Task: estimate the GGA-PBEsol result for the (001) surface of TiTa2Ge3Si3 (C2) (20.0 Å film).
Answer: average DOS within approximately ±0.2 eV of the Fermi level 0.500 states/eV per atom

Q: What does vdW-DF-cx give for a 2D sheet of ReWS4 (#59) (2L)?
A: The average DOS within approximately ±0.2 eV of the Fermi level is 0.477 states/eV per atom.

Q: What does SOGGA give for the (110) surface of TiRh2Al3 (P4/mmm) (6.2 Å film)?
A: The average DOS within approximately ±0.2 eV of the Fermi level is 0.805 states/eV per atom.

Task: estimate the r²SCAN result for Pt2W(001) (#63) (t_film = 9.0 Å).
Answer: average DOS within approximately ±0.2 eV of the Fermi level 0.643 states/eV per atom